W4Ag intermetallic (space group I4/mmm) by PET-OMat-S (machine-learned potential) => lowest zone-centre optic mode frequency (negative when imaginary) 92.93 1/cm
MgSnS2 (space group P4mm) by rev-vdW-DF2 => density 3.503 g/cm3, average distance from each atom to its closest neighbor 2.554 Å, a-axis length 4.912 Å, ⟨d⟩ from the Mg site to its 4 NNs 2.474 Å
LaY2 intermetallic (space group P-6m2), -1.2% uniaxial strain along [11-20] by DFT (PBEsol) => volume 32 Å³ per atom
magnesium zinc oxide Mg3ZnO4 (space group C2/m), +1% biaxial strain in the (001) plane by rigid-ion Morse (force field) => volume 10 Å³ per atom
chalcopyrite CdSnAs2 by r²SCAN+D3(BJ) => polycrystalline shear modulus in the Voigt-Reuss-Hill approximation 25.70 GPa, Hill-averaged Young's modulus 67.22 GPa, elastic stiffness constant C11 80.61 GPa, elastic stiffness constant C12 47.25 GPa, elastic stiffness constant C13 47.79 GPa, elastic stiffness constant C33 78.64 GPa [measured: Young's modulus 75 GPa]
Cd2Zn2S3Se (space group P3m1) by PBE+D3(BJ) => formation energy -0.7 eV per atom
one-third collapsed orthorhombic SrNi2P2 by DFT (PBE) => maximum atom-resolved spin moment 0.000 Bohr magnetons
Sr2TiRuO6 (space group P4/mmm), +3% biaxial strain in the (001) plane by LDA (VWN) => electronic density of states near the Fermi level (within about 0.2 eV) 0.338 states/eV per atom